DFT results

Bi on Si's site next to a vacancy of Si in diamond cubic Si (Fd-3m) (charge 0, spin 1/2, about Cs symmetry, nucleus: Si with 3 Si at 2.34 to 2.36 Å, with the most spin, mean of 2 alike) was studied in r2SCAN on HSE06 geometries (remark: the ground state is unsure; may be spin-contaminated; the isotropic part lacks core polarization), where its isotropic ²⁹Si hyperfine coupling a equals -296 MHz and its axial ²⁹Si hyperfine coupling b (A∥ = a + 2b) equals -47.8 MHz.
Vanadium replacing Si in 4H-SiC (4H polytype, charge 0, spin 1/2, on the quasi-cubic site of Si, about Cs symmetry, nucleus: Si with 4 C at 1.87 to 1.89 Å, 3.09 Å from the atom with the most spin, mean of 2 alike, the lower in isotropic coupling's size of 2 such) was studied in DD-PBE0 on HSE06 geometries (remark: the isotropic part lacks core polarization), where its isotropic ²⁹Si hyperfine coupling a equals -1.66 MHz and its axial ²⁹Si hyperfine coupling b (A∥ = a + 2b) equals -0.38 MHz.